DFT results

compound, system, functional, remark, result
α-cristobalite SiO2(101) with 4.9 single silanols per nm², "reaction O-Ni(iPr-amd)* + H2S → O-Ni(SH)* + HiPr-amd (co-reactant's ligand exchange; following O-H* + Ni(iPr-amd)2 → O-Ni(iPr-amd)* + HiPr-amd; the grafted Ni is bonded to one O and one OH of the surface; iPr-amd = N,N'-diisopropylacetamidinato), 1.63 nm² cell", rev-vdW-DF2//r2SCAN+rVV10, not checked against measurements; the reference surface isn't in its lowest form; the reference surface relaxed to a lower form, "adsorption energy prior to reaction, negative for binding -0.72 eV; reaction energy ΔE, separated reactants → separated products 0.67 eV; ΔE_rxn from the separated reactants to the adsorbed products, prior to desorption -0.76 eV; energy cost of desorbing the gaseous product from the surface 1.43 eV"
"Ge(110), with one H on each top Ge atom", "etch step (*Ge)(*GeH)2GeI + HI(g) → (*GeH)2GeI2 + *GeH (HI breaking the Ge-Ge back bond), 1.36 nm² cell", rev-vdW-DF2//r2SCAN+rVV10, not checked against measurements, pre-reaction adsorption energy (negative = favorable) -0.23 eV